Calculated properties

Task: estimate the r²SCAN+rVV10 result for a HfRu(100)/AuSn$_{4}$(010) junction.
Answer: W$_{sep}$ 3.07 J/m2, shortest nearest-neighbor distance across the interface 2.72 Å and contact potential -0.287 eV

Q: What does r²SCAN+rVV10 give for Fm-3m Pd(100) on I4/mmm Pt2Si(112)?
A: The W$_{sep}$ is 3.59 J/m2, the shortest nearest-neighbor distance across the interface is 2.25 Å and the contact potential is -0.125 eV.

Task: estimate the r²SCAN+rVV10 result for a LiF(100)/WS$_{2}$(0001) junction.
Answer: W$_{sep}$ 0.301 J/m2, shortest nearest-neighbor distance across the interface 2.90 Å and interface dipole barrier 0.107 eV

Task: estimate the r²SCAN+rVV10 result for an Y$_{5}$Si$_{3}$(10$\bar{1}$0)/In(101) junction, coincidence cell 3.
Answer: W$_{sep}$ 2.17 J/m2, shortest nearest-neighbor distance across the interface 2.69 Å and contact potential -0.913 eV

Q: What does r²SCAN+rVV10 give for a ZnO(10$\bar{1}$0)/Se(10$\bar{1}$0) junction?
A: The W$_{sep}$ is 0.592 J/m2, the shortest nearest-neighbor distance across the interface is 2.61 Å and the interface dipole barrier is 0.770 eV.

Q: What does r²SCAN+rVV10 give for C2/c Nb2O5(001) on Pmc21 ScAlN2(010) [wurtzite (10-10)]?
A: The W$_{sep}$ is 1.84 J/m2, the shortest nearest-neighbor distance across the interface is 1.96 Å and the interface dipole barrier is 3.14 eV.

Q: What does r²SCAN+rVV10 give for F-43m InSb(100) on P4/nmm BaHBr(001)?
A: The W$_{sep}$ is 0.456 J/m2, the shortest nearest-neighbor distance across the interface is 3.18 Å and the interface dipole barrier is 0.119 eV.

Q: What does r²SCAN+rVV10 give for a hexagonal NbN(10$\bar{1}$0)/LiH(100) junction, coincidence cell 2 (remark: this method failed a lab check: work of separation)?
A: The W$_{sep}$ is 0.370 J/m2.

Q: What does r²SCAN+rVV10 give for Fm-3m Au(111) on P4/mmm MnIr(112)?
A: The W$_{sep}$ is 3.21 J/m2, the shortest nearest-neighbor distance across the interface is 2.61 Å and the contact potential is 0.841 eV.

Q: What does r²SCAN+rVV10 give for a BaS(100)/BaSi$_{2}$O$_{5}$(100) junction?
A: The W$_{sep}$ is 0.606 J/m2, the shortest nearest-neighbor distance across the interface is 2.84 Å and the interface dipole barrier is 1.55 eV.

Q: What does r²SCAN+rVV10 give for Cmcm NaAlF4(010) on I23 Bi12GeO20(110)?
A: The W$_{sep}$ is 0.492 J/m2, the shortest nearest-neighbor distance across the interface is 2.29 Å and the interface dipole barrier is -0.472 eV.

Task: estimate the r²SCAN+rVV10 result for a NaCl(100)/MgS(100) junction.
Answer: W$_{sep}$ 0.228 J/m2, shortest nearest-neighbor distance across the interface 2.75 Å and interface dipole barrier -0.129 eV

Q: What does r²SCAN+rVV10 give for a GaF$_{3}$(10$\bar{1}$4)/KZnF$_{3}$(110) junction?
A: The W$_{sep}$ is 1.29 J/m2, the shortest nearest-neighbor distance across the interface is 1.86 Å and the interface dipole barrier is 2.37 eV.

Task: estimate the r²SCAN+rVV10 result for a hexagonal La(0001)/SrY$_{2}$O$_{4}$(101) junction (remark: this method failed a lab check: work of separation).
Answer: W$_{sep}$ 1.19 J/m2

Q: What does r²SCAN+rVV10 give for a Pd$_{4}$Se(100)/InF$_{3}$(0001) junction, coincidence cell 2 (remark: this method failed a lab check: work of separation)?
A: The W$_{sep}$ is 0.996 J/m2.

Q: What does r²SCAN+rVV10 give for P4mm BaTiO3(100) on P21/c Ca3WO6(001)?
A: The W$_{sep}$ is 2.96 J/m2, the shortest nearest-neighbor distance across the interface is 1.82 Å and the interface dipole barrier is 1.81 eV.

Task: estimate the r²SCAN+rVV10 result for a Cu(111)/HfMo$_{2}$(111) junction, coincidence cell 2.
Answer: W$_{sep}$ 3.96 J/m2, shortest nearest-neighbor distance across the interface 2.52 Å and contact potential 0.126 eV

Q: What does r²SCAN+rVV10 give for an Ag$_{2}$MoO$_{4}$(111)/MgAl$_{2}$Se$_{4}$(0001) junction?
A: The W$_{sep}$ is 0.408 J/m2, the shortest nearest-neighbor distance across the interface is 2.53 Å and the interface dipole barrier is 1.67 eV.

Q: What does r²SCAN+rVV10 give for bilayer PbBi$_{2}$Te$_{4}$ (remark: this method failed a lab check: work of separation)?
A: The work of separation W$_{sep}$ is 0.303 J/m2.

Task: estimate the r²SCAN+rVV10 result for P-3m1 PtSe2(0001) on P-4m2 AlInAs2(100) [zincblende (110)] (remark: this method failed a lab check: work of separation).
Answer: W$_{sep}$ 0.306 J/m2

Q: What does r²SCAN+rVV10 give for a LaOBr(001)/hexagonal CdSe(10$\bar{1}$0) junction?
A: The W$_{sep}$ is 0.274 J/m2, the shortest nearest-neighbor distance across the interface is 3.48 Å and the interface dipole barrier is 0.0737 eV.

Task: estimate the r²SCAN+rVV10 result for a PrCd(110)/CaS(100) junction (remark: this method failed a lab check: work of separation).
Answer: W$_{sep}$ 0.732 J/m2

Q: What does r²SCAN+rVV10 give for a monoclinic MoO$_{2}$(010)/BiGaO$_{3}$(010) junction (remark: this method failed a lab check: work of separation)?
A: The W$_{sep}$ is 0.192 J/m2.

Task: estimate the r²SCAN+rVV10 result for P-3m1 TiTe2(0001) on Fm-3m NaH(100) (remark: this method failed a lab check: work of separation).
Answer: W$_{sep}$ 0.257 J/m2